First-principles data

## HfZr2Pt4Bi4 (I-42m)
r2SCAN results
CBM effective mass: 0.21 m_0

## C6H4BrNO2 (P1), at 2 GPa
GLLB-SC results
CBM effective mass: 3.92 m_0

## RbCuMgS2 (No. 67)
r2SCAN results
CBM effective mass: 0.42 m_0

## Y2SeO6 (No. 121), (110) plane strained biaxially by -3%
AM05 results
CBM effective mass: 0.76 m_0

## C6H2B2Cl2O4 (No. 2), at a pressure of 2 GPa
PBEsol+D3(BJ) results
CBM effective mass: 1.55 m_0

## YAgSe2 (No. 166), same cell size and shape as ScAgSe2
PBEsol results
CBM effective mass: 0.73 m_0

## MgCu2SiS4 (Pmn21)
r2SCAN results
CBM effective mass: 0.27 m_0

## AgBSe2 (No. 122)
PBEsol results
CBM effective mass: 0.37 m_0

## CdAuF5 (No. 2), (001) plane strained biaxially by -0.75%
r2SCAN results
remark: doubtful
CBM effective mass: 4.57 m_0

## Cs4BeAsP (No. 160)
rSCAN results
CBM effective mass: 0.34 m_0

## Hf3PtS8 (No. 164)
r2SCAN+D3(BJ) results
CBM effective mass: 0.61 m_0

## Cd6Mg2Se5Te3 (No. 156)
PBEsol results
remark: doubtful: the gap is so narrow that the bands may be inverted
CBM effective mass: 0.07 m_0

## CdAlF5 (No. 71)
optB88-vdW results
CBM effective mass: 0.56 m_0

## SnS, sheet
LDA results
remark: doubtful
CBM effective mass: 0.15 m_0

## Al4GaN5 (No. 119)
vdW-DF-C09 results
CBM effective mass: 0.38 m_0

## BiIn2FeO6 (No. 146)
r2SCAN+rVV10 results
remark: not the ground state
CBM effective mass: 2.58 m_0